C40 TaGe2, under 10 GPa pressure by DFT (r2SCAN) → density of states within about 0.2 eV of the Fermi energy 0.340 states/eV per atom
Ti2Se [P6_3/mmc], under biaxial strain of -2.4% in the (0001) plane by DFT (r2SCAN) → density of states within about 0.2 eV of the Fermi energy 0.548 states/eV per atom, E(ε) − E(0) 13.42 meV atom⁻¹, average of the two in-plane principal stresses (tension taken as positive) -5.363 GPa
white tin (Sn), under biaxial strain of -1% in the (110) plane by DFT (LDA) → density of states within about 0.2 eV of the Fermi energy 0.481 states/eV per atom, mean magnitude of the group velocity on the Fermi surface 12.56 10⁵ m/s, orientationally averaged unscreened plasma frequency 9.272 eV, direction-averaged ρλ 8.323 10⁻¹⁶ Ω m², E(ε) − E(0) 1.942 meV atom⁻¹, average of the two in-plane principal stresses (tension taken as positive) -1.168 GPa
In2Al2N3As [Cm] by LAK → density of states within about 0.2 eV of the Fermi energy 0.037 states/eV per atom
MgNiPd2 [P4/mmm] by DFT (r2SCAN) (remark: doubtful) → density of states within about 0.2 eV of the Fermi energy 0.696 states/eV per atom, mean magnitude of the group velocity on the Fermi surface 3.494 10⁵ m/s
Mg2Y2CuAu3 [I4mm] by HSE12s → density of states within about 0.2 eV of the Fermi energy 0.497 states/eV per atom
HfZrO [P3m1] by DFT (LDA) → density of states within about 0.2 eV of the Fermi energy 0.294 states/eV per atom, mean magnitude of the group velocity on the Fermi surface 5.189 10⁵ m/s
Cu [Fm-3m], +1.8% shear strain between [001] and [110] by WC → density of states within about 0.2 eV of the Fermi energy 0.300 states/eV per atom, mean magnitude of the group velocity on the Fermi surface 10.85 10⁵ m/s, orientationally averaged unscreened plasma frequency 9.081 eV, direction-averaged ρλ 6.523 10⁻¹⁶ Ω m²; vs experiment: unstrained Cu (Fm-3m): plasma energy 8.4 eV (300 K, infrared Drude fit)
AgCu8 [I4/mmm] by WC (remark: doubtful: the k-mesh, or the interpolation on it, may be too coarse) → density of states within about 0.2 eV of the Fermi energy 0.303 states/eV per atom
MgIrZn [Amm2] by BLYP → density of states within about 0.2 eV of the Fermi energy 0.254 states/eV per atom
CaPtSiGe2 [I4mm], under biaxial strain of -1.2% in the (110) plane by DFT (r2SCAN) → density of states within about 0.2 eV of the Fermi energy 0.306 states/eV per atom, E(ε) − E(0) 2.289 meV atom⁻¹, average of the two in-plane principal stresses (tension taken as positive) -1.632 GPa
Sr2Si3Al5 [P-4m2] by GAM (remark: doubtful: it relaxed to a cell whose proportions differ from the given one's by over 8%) → density of states within about 0.2 eV of the Fermi energy 0.409 states/eV per atom
SrLaAu2P2 [P-3m1], -1.2% uniaxial deformation along [11-20] by hybrid DFT (HSE06) → density of states within about 0.2 eV of the Fermi energy 0.300 states/eV per atom, E(ε) − E(0) 1.498 meV atom⁻¹, uniaxial stress (tension positive) -1.708 GPa
SnRuGe [F-43m] by DFT (PBEsol) → density of states within about 0.2 eV of the Fermi energy 0.791 states/eV per atom, mean magnitude of the group velocity on the Fermi surface 4.710 10⁵ m/s, G_Hill 12.39 GPa, E_Hill 36.03 GPa, single-crystal elastic constant C11 154.2 GPa, single-crystal elastic constant C12 118.1 GPa
La2NiZn [Amm2], under biaxial strain of +3% in the (001) plane by DFT (PBEsol) → density of states within about 0.2 eV of the Fermi energy 1.034 states/eV per atom, mean magnitude of the group velocity on the Fermi surface 2.346 10⁵ m/s, E(ε) − E(0) 7.602 meV atom⁻¹, average of the two in-plane principal stresses (tension taken as positive) 1.775 GPa
TaVWRu [P4mm] by WC → density of states within about 0.2 eV of the Fermi energy 0.528 states/eV per atom, mean magnitude of the group velocity on the Fermi surface 3.265 10⁵ m/s
Ti2VCu [P42/mmc] by OFR2 → density of states within about 0.2 eV of the Fermi energy 0.873 states/eV per atom
Y2TiNbGe2 [P-4m2] by r²SCAN+D3(BJ) → density of states within about 0.2 eV of the Fermi energy 0.570 states/eV per atom, spin polarisation of the electronic states near the Fermi level 41.25 %, largest atomic spin magnetic moment 0.191 Bohr magnetons
Cr2Co [Fd-3m], -1.5% biaxial strain in the (111) plane, other dimensions held by DFT (r2SCAN) (remark: doubtful: the average over energy may be far from the value at the Fermi level itself, and can even change the other way) → density of states within about 0.2 eV of the Fermi energy 0.897 states/eV per atom
Sn2GePb5 [Cmm2], +3% equibiaxial strain in (001), other strain components zero by HSE03 → density of states within about 0.2 eV of the Fermi energy 0.191 states/eV per atom, E(ε) − E(0) 14.90 meV atom⁻¹, average of the two in-plane principal stresses (tension taken as positive) 1.959 GPa
V2In [I4/mmm], under uniaxial strain of +3% in the [001] direction, other dimensions fixed by TM → density of states within about 0.2 eV of the Fermi energy 0.739 states/eV per atom, mean magnitude of the group velocity on the Fermi surface 3.378 10⁵ m/s
TaPd5 [Cmmm], under biaxial strain of +2.4% in the (010) plane by hybrid DFT (HSE06) → density of states within about 0.2 eV of the Fermi energy 0.373 states/eV per atom, E(ε) − E(0) 12.44 meV atom⁻¹, average of the two in-plane principal stresses (tension taken as positive) 5.107 GPa
VTiCN [P4/nmm] by DFT (LDA) → density of states within about 0.2 eV of the Fermi energy 0.516 states/eV per atom
Ti2PtAgAl2 [P-6m2] by DFT (PBEsol) → density of states within about 0.2 eV of the Fermi energy 0.821 states/eV per atom, orientationally averaged unscreened plasma frequency 4.235 eV, ab-plane unscreened plasma frequency 2.630 eV, Drude ħω_p (c-axis component) 6.324 eV, direction-averaged ρλ 10.10 10⁻¹⁶ Ω m², ρλ figure of merit for basal-plane transport 24.70 10⁻¹⁶ Ω m²